Task: estimate the r²SCAN+SOC result for SrNbS3 (Pm-3m).
Answer: volume 22.6 Å³/atom

Q: What does GGA-PBEsol give for Hg4AgAl3 (P4/mmm)?
A: The volume is 19.4 Å³/atom.

Task: estimate the r²SCAN result for rhombohedral Mg2YAsO6 (R3) (46% unlike-species pairs, R3 ordering).
Answer: volume 10.4 Å³/atom

Task: estimate the rVV10 result for monoclinic Sn2GeCdSe4 (Pm).
Answer: volume 27.1 Å³/atom